Relaxed structures from a DFT study of Pd on Ge's site at the 90° Shockley partial in Ge (Fd-3m)

They can include metastable forms and reference structures, such as a clean host or a free molecule. Learned potentials proposed many of the starting structures, and made any amorphous part.

The defect in the dipole's cell (Ge575Pd, charge -2), relaxed in r2SCAN:
576
Lattice="19.6782 -19.7375 0.0104 21.9969 19.7375 -0.0297 0 0 16.0607" pbc="T T T"
Ge 20.504 -16.856 0.013
Ge 22.785 -16.021 0.012
Ge 15.744 -13.555 0.008
Ge 22.696 -13.563 0.008
Ge 18.059 -12.732 0.01
Ge 24.974 -12.698 0.006
Ge 11.012 -10.294 0.011
Ge 18.026 -10.264 0.007
Ge 24.946 -10.257 0.003
Ge 20.346 -9.448 0.006
Ge 20.376 -6.985 0.007
Ge 27.263 -7.002 -0.006
Ge 15.733 -6.154 0.001
Ge 22.699 -6.165 0.005
Ge 29.571 -6.209 0.01
Ge 8.61 -6.146 0.008
Ge 29.597 -3.774 0.029
Ge 36.283 -3.77 -0.009
Ge 15.835 -3.685 0.002
Ge 22.805 -3.702 0.004
Ge 3.821 -2.88 0.02
Ge 18.207 -2.876 0.003
Ge 25.133 -2.88 0.001
Ge 18.527 -0.423 0.01
Ge 1.122 0.413 0.034
Ge 20.864 0.415 -0.006
Ge 28.294 2.755 -0.01
Ge 7.675 2.917 -0.006
Ge 21.169 2.868 0.004
Ge 35.543 2.852 -0.002
Ge 14.362 3.02 0.017
Ge 23.523 3.69 0.008
Ge 37.842 3.715 -0.02
Ge 16.666 3.768 0.005
Ge 30.677 6.047 0.017
Ge 16.724 6.206 0.007
Ge 23.624 6.153 0.002
Ge 33.011 6.942 -0.012
Ge 19.031 7.009 0
Ge 25.971 6.955 0.009
Ge 25.989 9.428 -0.001
Ge 12.157 9.462 -0.011
Ge 19.045 9.458 0.003
Ge 14.451 10.275 0.026
Ge 21.351 10.282 -0.006
Ge 28.321 10.253 0.009
Ge 21.307 12.74 -0.008
Ge 28.288 12.732 -0.006
Ge 16.701 13.529 -0.013
Ge 23.615 13.561 -0.011
Ge 23.514 16.023 -0.012
Ge 18.865 16.842 -0.014
Ge 31.874 -2.906 0.126
Ge 3.489 -0.415 0.083
Ge 7.949 0.448 0.071
Ge 30.722 3.535 0.117
Ge 14.412 12.712 0.063
Ge 13.925 0.643 0.275
Ge 32.262 -0.487 0.538
Ge 11.605 0.65 1.305
Ge 34.62 -0.578 1.715
Ge 11.046 3.002 1.842
Ge 12.197 -6.082 1.942
Ge 12.232 -3.577 1.874
Ge 24.356 0.391 1.946
Ge 8.718 7.069 1.938
Ge 17.042 -16.85 2.018
Ge 19.336 -16.018 2.022
Ge 19.233 -13.561 2.016
Ge 26.127 -13.528 1.999
Ge 14.534 -12.754 2.015
Ge 21.534 -12.739 2.014
Ge 14.523 -10.27 2.008
Ge 21.497 -10.284 2.011
Ge 28.377 -10.246 1.983
Ge 23.797 -9.455 2.013
Ge 30.689 -9.486 2.005
Ge 9.842 -9.44 2.023
Ge 16.854 -9.444 2.018
Ge 30.673 -7.068 2.014
Ge 16.884 -6.969 2.021
Ge 23.82 -7.011 2.012
Ge 9.843 -6.93 2.01
Ge 19.226 -6.161 2.018
Ge 26.123 -6.203 2.005
Ge 26.196 -3.765 2.007
Ge 5.028 -3.692 2.033
Ge 19.332 -3.695 2.022
Ge 28.491 -2.991 2.043
Ge 35.158 -2.959 2
Ge 21.68 -2.873 2.012
Ge 7.35 -2.829 2.042
Ge 14.678 -2.815 1.987
Ge 29.011 -0.616 2.011
Ge 21.98 -0.419 1.994
Ge 17.495 0.425 2.039
Ge 39.345 0.42 1.986
Ge 24.692 2.844 1.998
Ge 4.266 2.885 2.013
Ge 17.727 2.883 2.016
Ge 27.102 3.606 1.999
Ge 34.234 3.621 1.984
Ge 20.052 3.704 2.012
Ge 6.511 3.767 1.98
Ge 13.276 3.9 1.997
Ge 27.155 6.096 1.998
Ge 34.209 6.109 1.988
Ge 20.153 6.162 2.007
Ge 13.302 6.305 2.011
Ge 29.518 6.902 2.035
Ge 15.61 7.044 2.014
Ge 22.476 6.989 2.005
Ge 29.515 9.409 2.01
Ge 15.606 9.473 2.025
Ge 22.502 9.452 2.004
Ge 17.899 10.291 2.007
Ge 24.826 10.271 2.002
Ge 17.85 12.737 2.005
Ge 24.793 12.74 1.999
Ge 20.14 13.562 1.999
Ge 27.113 13.576 2.001
Ge 20.031 16.014 1.99
Ge 22.315 16.847 1.99
Ge 21.998 19.31 2
Ge 32.94 -6.214 2.094
Ge 15.18 -0.384 2.084
Ge 4.666 0.433 2.088
Ge 31.945 2.583 2.097
Ge 32.883 -3.775 2.164
Ge 7.081 -0.357 2.197
Pd 31.175 0.316 2.46
Ge 11.742 -0.357 3.609
Ge 35.697 0.363 3.805
Ge 11.128 -2.765 3.909
Ge 38.127 -0.427 3.927
Ge 27.739 0.298 3.911
Ge 9.89 3.855 3.862
Ge 9.876 6.279 3.921
Ge 20.512 -16.852 4.028
Ge 22.791 -16.012 4.03
Ge 15.732 -13.579 4.018
Ge 22.692 -13.561 4.023
Ge 18.05 -12.749 4.023
Ge 24.979 -12.73 4.017
Ge 11.011 -10.306 4.026
Ge 18.023 -10.281 4.02
Ge 24.941 -10.286 4.016
Ge 20.343 -9.461 4.02
Ge 27.233 -9.463 4.001
Ge 13.337 -9.424 4.006
Ge 20.375 -6.999 4.02
Ge 27.237 -7.036 4.015
Ge 13.351 -6.921 3.985
Ge 29.547 -6.293 4.026
Ge 22.693 -6.171 4.018
Ge 8.681 -6.059 4.029
Ge 15.713 -6.126 4.026
Ge 29.568 -3.89 4.036
Ge 22.8 -3.713 4.017
Ge 36.292 -3.742 4.024
Ge 15.789 -3.645 4.035
Ge 8.666 -3.537 4.022
Ge 3.791 -2.89 4.028
Ge 18.183 -2.861 4.03
Ge 25.118 -2.893 4.01
Ge 3.467 -0.425 4.034
Ge 25.392 -0.439 3.979
Ge 1.138 0.422 4.007
Ge 20.879 0.414 4.034
Ge 28.241 2.741 4.02
Ge 35.496 2.845 3.967
Ge 14.299 2.909 3.981
Ge 21.18 2.869 4.014
Ge 7.625 3.015 4.013
Ge 16.612 3.715 4.018
Ge 23.535 3.687 4
Ge 37.815 3.687 3.993
Ge 16.702 6.17 4.019
Ge 23.636 6.157 4.005
Ge 33.001 6.925 4.001
Ge 19.013 6.986 4.012
Ge 25.986 6.961 3.997
Ge 12.163 7.075 4.015
Ge 19.034 9.44 4.008
Ge 26.009 9.445 4.001
Ge 12.152 9.493 4.021
Ge 14.457 10.271 4.033
Ge 21.34 10.27 4.01
Ge 28.347 10.284 4.008
Ge 21.298 12.729 4.005
Ge 28.337 12.783 4.002
Ge 16.698 13.549 4.016
Ge 23.603 13.55 4.003
Ge 23.492 16.009 3.996
Ge 18.87 16.859 3.991
Ge 18.505 -0.407 4.087
Ge 14.037 0.447 4.063
Ge 30.702 3.486 4.053
Ge 30.664 6.021 4.063
Ge 14.424 12.698 4.059
Ge 31.755 -2.875 4.197
Ge 8.052 0.626 4.299
Ge 31.108 -0.5 4.75
Ge 10.361 0.641 5.343
Ge 28.873 -0.664 5.838
Ge 34.843 -0.437 5.947
Ge 39.327 0.407 5.932
Ge 10.927 2.982 5.87
Ge 17.021 -16.863 6.031
Ge 19.323 -16.031 6.037
Ge 19.225 -13.571 6.033
Ge 26.126 -13.513 6.039
Ge 14.551 -12.742 6.024
Ge 21.528 -12.746 6.033
Ge 14.527 -10.263 6.011
Ge 21.491 -10.29 6.031
Ge 28.387 -10.26 6.002
Ge 23.792 -9.465 6.023
Ge 30.686 -9.462 6.04
Ge 9.838 -9.447 6.032
Ge 16.859 -9.446 6.025
Ge 16.89 -6.976 6.022
Ge 23.809 -7.02 6.027
Ge 30.679 -7.043 6.049
Ge 9.841 -6.941 6.033
Ge 19.23 -6.166 6.025
Ge 26.11 -6.216 6.021
Ge 12.189 -6.09 6.009
Ge 26.165 -3.785 6.027
Ge 5.009 -3.714 6.024
Ge 19.34 -3.704 6.025
Ge 12.218 -3.587 5.985
Ge 28.46 -3.04 6.021
Ge 21.687 -2.876 6.024
Ge 35.144 -2.906 6.024
Ge 7.311 -2.825 6.017
Ge 21.994 -0.423 6.031
Ge 24.333 0.409 6
Ge 4.272 2.897 6.026
Ge 17.713 2.876 6.028
Ge 24.665 2.862 6.014
Ge 27.053 3.649 5.988
Ge 13.238 3.744 5.998
Ge 20.048 3.697 6.018
Ge 34.307 3.66 6.014
Ge 6.522 3.79 6.042
Ge 27.132 6.127 6.012
Ge 34.23 6.137 6.004
Ge 13.271 6.19 6.005
Ge 20.15 6.16 6.018
Ge 29.486 6.944 6.027
Ge 8.735 7.046 5.957
Ge 15.576 7 6.025
Ge 22.478 6.978 6.013
Ge 15.588 9.443 6.036
Ge 22.501 9.442 6.013
Ge 29.501 9.436 6.024
Ge 17.892 10.258 6.015
Ge 24.826 10.257 6.01
Ge 17.854 12.703 6.006
Ge 24.786 12.726 6.006
Ge 20.137 13.56 6.009
Ge 27.104 13.557 6.007
Ge 20.037 16.019 6
Ge 22.324 16.85 6.003
Ge 22.021 19.318 5.976
Ge 32.969 -6.241 6.083
Ge 32.918 -3.816 6.116
Ge 14.631 -2.813 6.068
Ge 6.802 -0.386 6.126
Ge 4.498 0.429 6.064
Ge 17.325 0.431 6.096
Ge 31.994 2.773 6.12
Ge 14.898 -0.345 6.203
Ge 32.558 0.356 6.481
Ge 10.227 -0.39 7.621
Ge 10.846 -2.803 7.916
Ge 27.893 0.334 7.883
Ge 36.016 0.374 7.917
Ge 9.893 3.84 7.911
Ge 20.509 -16.856 8.043
Ge 22.789 -16.02 8.043
Ge 15.734 -13.567 8.038
Ge 22.698 -13.561 8.039
Ge 18.052 -12.739 8.042
Ge 24.977 -12.695 8.037
Ge 11.006 -10.303 8.043
Ge 18.021 -10.271 8.039
Ge 24.949 -10.253 8.034
Ge 13.342 -9.457 8.022
Ge 20.342 -9.451 8.038
Ge 27.251 -9.434 8.01
Ge 13.374 -6.967 8
Ge 20.372 -6.988 8.039
Ge 27.269 -6.995 8.026
Ge 15.728 -6.159 8.032
Ge 22.695 -6.165 8.036
Ge 8.608 -6.145 8.037
Ge 36.306 -3.787 8.002
Ge 8.522 -3.669 8.027
Ge 15.832 -3.688 8.033
Ge 22.798 -3.703 8.04
Ge 3.82 -2.881 8.047
Ge 18.204 -2.877 8.033
Ge 25.127 -2.881 8.03
Ge 18.527 -0.424 8.04
Ge 25.488 -0.432 7.977
Ge 38.325 -0.432 7.982
Ge 20.864 0.416 8.02
Ge 28.211 2.8 7.989
Ge 35.521 2.816 8.022
Ge 7.676 2.916 8.024
Ge 21.167 2.869 8.03
Ge 14.364 3.019 8.046
Ge 30.63 3.575 8.047
Ge 23.521 3.691 8.024
Ge 37.823 3.703 8.022
Ge 16.668 3.769 8.033
Ge 30.647 6.078 8.035
Ge 16.725 6.208 8.033
Ge 23.621 6.155 8.026
Ge 9.869 6.262 7.965
Ge 32.998 6.927 8.012
Ge 12.169 7.036 8.009
Ge 19.033 7.009 8.027
Ge 25.968 6.955 8.022
Ge 25.987 9.429 8.024
Ge 12.161 9.456 8.017
Ge 19.046 9.459 8.027
Ge 14.458 10.263 8.049
Ge 21.352 10.28 8.021
Ge 28.318 10.255 8.032
Ge 21.308 12.739 8.016
Ge 28.285 12.734 8.023
Ge 16.713 13.516 8.011
Ge 23.615 13.559 8.016
Ge 23.513 16.021 8.012
Ge 18.882 16.838 8.011
Ge 29.577 -6.193 8.051
Ge 29.608 -3.749 8.058
Ge 3.49 -0.417 8.107
Ge 1.125 0.413 8.053
Ge 7.947 0.447 8.101
Ge 14.425 12.697 8.077
Ge 31.917 -2.969 8.179
Ge 13.927 0.642 8.305
Ge 32.497 -0.634 8.747
Ge 11.606 0.649 9.334
Ge 34.799 -0.626 9.779
Ge 12.23 -3.577 9.904
Ge 11.048 3.001 9.871
Ge 17.05 -16.853 10.045
Ge 19.238 -13.558 10.045
Ge 26.128 -13.53 10.029
Ge 14.503 -12.799 10.045
Ge 21.539 -12.732 10.044
Ge 14.5 -10.301 10.038
Ge 21.504 -10.275 10.041
Ge 28.379 -10.251 10.013
Ge 16.838 -9.465 10.048
Ge 30.693 -9.497 10.033
Ge 23.807 -9.44 10.043
Ge 30.683 -7.079 10.04
Ge 23.833 -6.988 10.042
Ge 9.84 -6.929 10.04
Ge 19.216 -6.17 10.049
Ge 26.142 -6.171 10.034
Ge 12.194 -6.082 9.972
Ge 26.23 -3.717 10.038
Ge 35.218 -3.019 10.04
Ge 21.67 -2.876 10.044
Ge 14.676 -2.814 10.018
Ge 28.786 -0.456 9.999
Ge 21.96 -0.419 10.032
Ge 24.328 0.403 9.987
Ge 39.373 0.42 10.006
Ge 4.268 2.884 10.043
Ge 17.729 2.885 10.046
Ge 24.667 2.855 10.03
Ge 34.172 3.521 10.023
Ge 27.065 3.635 10.025
Ge 20.056 3.704 10.043
Ge 6.512 3.766 10.009
Ge 13.278 3.897 10.027
Ge 34.158 6.046 10.018
Ge 27.135 6.118 10.03
Ge 20.154 6.164 10.037
Ge 13.305 6.301 10.04
Ge 15.613 7.039 10.043
Ge 22.478 6.987 10.036
Ge 8.719 7.066 9.968
Ge 29.506 9.423 10.04
Ge 22.501 9.451 10.034
Ge 17.904 10.285 10.037
Ge 24.826 10.267 10.032
Ge 17.859 12.729 10.033
Ge 24.791 12.737 10.029
Ge 20.148 13.556 10.028
Ge 27.111 13.575 10.031
Ge 20.041 16.007 10.018
Ge 22.322 16.844 10.019
Ge 22.018 19.309 10.025
Ge 19.343 -16.016 10.051
Ge 9.838 -9.439 10.052
Ge 16.872 -6.984 10.052
Ge 32.969 -6.278 10.128
Ge 5.024 -3.692 10.063
Ge 19.322 -3.701 10.054
Ge 28.544 -2.92 10.074
Ge 7.348 -2.829 10.072
Ge 15.181 -0.384 10.115
Ge 4.662 0.431 10.117
Ge 17.497 0.427 10.071
Ge 31.704 2.76 10.132
Ge 29.496 6.92 10.06
Ge 15.611 9.467 10.053
Ge 32.949 -3.856 10.181
Ge 7.078 -0.358 10.226
Ge 31.077 0.352 10.434
Ge 11.742 -0.356 11.638
Ge 11.126 -2.764 11.939
Ge 35.798 0.359 11.853
Ge 9.89 3.852 11.892
Ge 15.732 -13.582 12.047
Ge 24.98 -12.73 12.046
Ge 18.023 -10.282 12.05
Ge 24.941 -10.286 12.045
Ge 20.344 -9.459 12.049
Ge 27.232 -9.467 12.028
Ge 13.334 -9.429 12.037
Ge 20.376 -6.997 12.049
Ge 27.233 -7.04 12.041
Ge 13.349 -6.923 12.014
Ge 29.543 -6.31 12.043
Ge 22.695 -6.166 12.048
Ge 22.799 -3.708 12.045
Ge 25.121 -2.886 12.042
Ge 25.356 -0.428 12.028
Ge 38.194 -0.431 11.962
Ge 1.139 0.421 12.043
Ge 27.677 0.367 11.997
Ge 35.496 2.828 12.004
Ge 14.3 2.909 12.012
Ge 7.625 3.013 12.044
Ge 16.613 3.715 12.05
Ge 23.536 3.69 12.047
Ge 37.816 3.687 12.013
Ge 23.633 6.159 12.042
Ge 9.877 6.275 11.951
Ge 33.002 6.922 12.038
Ge 19.015 6.986 12.044
Ge 25.983 6.961 12.044
Ge 12.165 7.069 12.044
Ge 19.035 9.439 12.043
Ge 26.006 9.446 12.039
Ge 21.341 10.268 12.043
Ge 28.344 10.287 12.045
Ge 21.298 12.727 12.04
Ge 28.334 12.786 12.034
Ge 23.603 13.548 12.036
Ge 23.492 16.007 12.03
Ge 18.893 16.849 12.028
Ge 20.518 -16.852 12.057
Ge 22.795 -16.012 12.059
Ge 22.694 -13.561 12.052
Ge 18.051 -12.749 12.05
Ge 11.006 -10.305 12.054
Ge 8.678 -6.057 12.059
Ge 15.71 -6.129 12.057
Ge 29.562 -3.905 12.058
Ge 36.324 -3.77 12.074
Ge 15.785 -3.647 12.065
Ge 8.664 -3.535 12.052
Ge 3.79 -2.89 12.061
Ge 18.179 -2.861 12.062
Ge 3.467 -0.425 12.068
Ge 18.502 -0.407 12.122
Ge 14.037 0.447 12.094
Ge 20.876 0.416 12.077
Ge 28.178 2.803 12.074
Ge 21.18 2.871 12.052
Ge 30.645 6.082 12.103
Ge 16.703 6.17 12.052
Ge 12.156 9.485 12.05
Ge 14.467 10.25 12.07
Ge 14.444 12.672 12.104
Ge 16.715 13.526 12.054
Ge 31.792 -3.008 12.198
Ge 30.619 3.582 12.17
Ge 8.049 0.624 12.33
Ge 31.218 -0.656 12.709
Ge 10.36 0.639 13.373
Ge 28.929 -0.651 13.816
Ge 10.926 2.981 13.901
Ge 14.53 -10.259 14.042
Ge 28.386 -10.262 14.03
Ge 26.119 -6.206 14.048
Ge 12.189 -6.089 14.038
Ge 12.217 -3.586 14.014
Ge 28.482 -3.033 14.044
Ge 7.311 -2.825 14.049
Ge 34.912 -0.44 13.96
Ge 39.335 0.41 13.987
Ge 13.237 3.743 14.029
Ge 34.321 3.672 14.047
Ge 34.238 6.146 14.041
Ge 13.271 6.189 14.038
Ge 8.734 7.044 13.986
Ge 22.5 9.443 14.048
Ge 24.825 10.257 14.047
Ge 24.786 12.726 14.041
Ge 20.139 13.559 14.046
Ge 27.104 13.557 14.041
Ge 20.041 16.018 14.045
Ge 22.326 16.85 14.041
Ge 22.025 19.318 14.019
Ge 17.028 -16.86 14.055
Ge 19.328 -16.029 14.06
Ge 19.228 -13.567 14.062
Ge 26.125 -13.514 14.068
Ge 14.558 -12.737 14.054
Ge 21.531 -12.743 14.061
Ge 21.494 -10.286 14.059
Ge 23.796 -9.46 14.052
Ge 30.687 -9.467 14.063
Ge 9.838 -9.444 14.065
Ge 16.862 -9.444 14.054
Ge 16.891 -6.974 14.052
Ge 23.815 -7.012 14.055
Ge 30.678 -7.049 14.072
Ge 9.841 -6.939 14.061
Ge 32.971 -6.253 14.113
Ge 19.232 -6.165 14.055
Ge 26.178 -3.77 14.053
Ge 5.008 -3.713 14.057
Ge 19.341 -3.703 14.054
Ge 21.687 -2.874 14.056
Ge 35.148 -2.913 14.051
Ge 14.63 -2.812 14.099
Ge 22.001 -0.422 14.073
Ge 4.496 0.429 14.098
Ge 17.321 0.432 14.13
Ge 24.345 0.408 14.072
Ge 31.996 2.816 14.15
Ge 4.271 2.897 14.057
Ge 17.713 2.876 14.061
Ge 24.668 2.861 14.066
Ge 27.058 3.647 14.092
Ge 20.048 3.698 14.055
Ge 6.522 3.789 14.072
Ge 27.133 6.126 14.064
Ge 20.149 6.16 14.053
Ge 29.485 6.946 14.095
Ge 15.576 6.997 14.061
Ge 22.477 6.979 14.051
Ge 15.59 9.439 14.08
Ge 29.502 9.438 14.061
Ge 17.893 10.255 14.053
Ge 17.857 12.699 14.054
Ge 32.923 -3.829 14.177
Ge 6.8 -0.386 14.159
Ge 14.895 -0.345 14.234
Ge 32.636 0.406 14.339
Ge 10.228 -0.39 15.652
Ge 10.847 -2.803 15.947
Ge 9.892 3.842 15.942
Ge 27.247 -9.439 16.037
Ge 13.378 -6.962 16.029
Ge 25.569 -0.44 16.015
Ge 38.292 -0.428 16.025
Ge 28.038 0.271 15.988
Ge 35.976 0.394 15.984
Ge 9.868 6.264 15.996
Ge 12.166 7.041 16.04
Ge 13.349 -9.448 16.053
Ge 8.524 -3.67 16.057
